Computed values

Compound, Space group, Method, Volume [Å³ per atom]
Mg2PtCu, Fm-3m, WC, 15.3
tetragonal Li2PbGeS4, "I-42m, no. 121", PBE0, 20.8